Compound, Symmetry, System, Method, Remark, Result, experimental value
delafossite copper aluminum oxide, #166, +0.8% [11-20] uniaxial strain, r2SCAN, -, unit cell dimension a 2.847 Å; c-axis length 16.93 Å; density 5.113 g/cm^3; average nearest-neighbor distance 1.870 Å; min. O–1NN distance 1.860 Å; longest O bond length in the first coordination shell 1.911 Å, "unstrained CuAlO2 (delafossite, R-3m): a = 2.858, c = 16.958 Å; unstrained CuAlO2 (rhombohedral, R-3m): density = 5.104 g/cm³ (X-ray)"
Ti₃AgGa₂, #123, -, r²SCAN+D3(BJ), -, formation energy from the elements -0.36 eV/atom, -
La₂AsTe, #166, biaxially strained by -0.5% in the (11-20) plane, HSE06, -, softest optical mode frequency at q = 0 (negative if unstable) 99.49 1/cm, -
CdSnSiO₅, #15, -2.4% [001] uniaxial strain, HSE06, -, calculated Eg (direct) 4.297 eV, -
Ca₂O₂BrCl₂, #12, -, r²SCAN+rVV10, -, formation energy from the elements -2.12 eV/atom, -
Sc2RuNi, P4/mmm, at 10 GPa, r²SCAN+rVV10, -, calculated bandgap 0.00 eV, -
MgCdZnS3, Cm, -, r²SCAN+D3(BJ)-ATM, without LO-TO splitting, top zone-centre optical mode 359 1/cm, -
WCu2In, P4/mmm, -, HSE06, -, formation energy from the elements 0.34 eV/atom, -
SmSb₂O₄Br, #123, -, r2SCAN, -, maximum site-projected spin moment 4.959 Bohr magnetons, -
CdHgIn₂F₁₀, #2, constrained to the ZnHgIn₂F₁₀ lattice, PBEsol, -, average nearest-neighbor distance 2.067 Å; avg. NN distance at the Cd site (6 neighbors) 2.192 Å, -
NaKAuP, #40, -, r2SCAN, doubtful: two programs disagree under PBEsol, me* 0.36 m_0, -
Ru₂Ni₄AlGe₅, #139, -, r²SCAN+rVV10, -, formation energy from the elements -0.17 eV/atom, -
Li₂CdZnSb₂, #160, -, r2SCAN, -, density 5.220 g/cm^3; average nearest-neighbor distance 2.794 Å; unit cell dimension a 4.609 Å; c-axis length 22.57 Å; avg. NN distance at the Sb site (8 neighbors) 2.824 Å, -
Pd₄Au, #12, -, LDA, -, average DOS within approximately ±0.2 eV of the Fermi level 1.669 states/eV per atom, -
α-GeTe, R3m, -0.5% biaxial strain in the (0001) plane, r2SCAN, -, unit cell dimension a 4.166 Å; c-axis length 11.12 Å; density 5.966 g/cm^3; average nearest-neighbor distance 2.807 Å; min. Te–1NN distance 2.807 Å; longest Te bond length in the first coordination shell 3.301 Å, "unstrained GeTe (R3m): density = 6.14 g/cm³; unstrained GeTe (rhombohedral, R3m): a = 4.17, c = 10.66 Å"
La₃AlS, #221, -, PBEsol, -, compression modulus 57 GPa, -
CdSb₂S₄, #12, -, r²SCAN+rVV10, -, me* 0.33 m_0, -
ZrTaSnTe6, P3m1, -, HSE06+D3(BJ), -, calculated bandgap 0.00 eV, -
Ta₂Mo₃, #69, -, HSEsol, -, softest optical mode frequency at q = 0 (negative if unstable) 85.39 1/cm, -
Co5Si, P2/m, -, r2SCAN, -, net magnetic moment μ 1.36 μB per atom, -
Sr₂PtZn, #160, -, optB86b-vdW, -, formation energy from the elements -0.59 eV/atom, -
scandium monotelluride, #194, biaxially strained by +0.8% in the (0001) plane, r²SCAN+SOC, -, calculated bandgap 0.00 eV, -
AgInSe, #63, -, PET-MAD-S 1.6 (machine-learned potential), doubtful: it relaxed to a cell whose proportions differ from the given one's by over 8%; without LO-TO splitting, top zone-centre optical mode 195 1/cm, -
Be2CdSSe2, Cmc21, on the lattice of Be2ZnSSe2, PBEsol, without LO-TO splitting, top zone-centre optical mode 607 1/cm, -
As2OSeS, P1, -, PET-MAD-S 1.6+D3(BJ) (machine-learned potential), without LO-TO splitting, top zone-centre optical mode 699 1/cm, -
BaZnGa₂Si, #119, -, PBEsol, -, formation energy from the elements -0.35 eV/atom, -
Ca₆Mg₃AgAu₂, #65, -, MS0, -, average DOS within approximately ±0.4 eV of the Fermi level 0.699 states/eV per atom, -
CaIn2Sn2, P-3m1, on the lattice of CaIn2Ge2, SCAN, -, average DOS within approximately ±0.2 eV of the Fermi level 0.159 states/eV per atom, -
HgZnS₂, #31, -, TPSSh, -, calculated Eg (direct) 1.288 eV, -
SrHgCu₂As₂, #164, -, HSE06, -, V/N 20.0 Å^3/atom, -
Al₂Ga₂P₃As, #156, -, HSE06, doubtful: it includes the strain energy of another functional's geometry, formation energy from the elements -0.58 eV/atom, -
V₂PtS₄Se₂, #156, constrained to the Sn₂PtS₄Se₂ lattice, r²SCAN+D3(BJ), -, net magnetic moment μ 0.25 μB per atom, -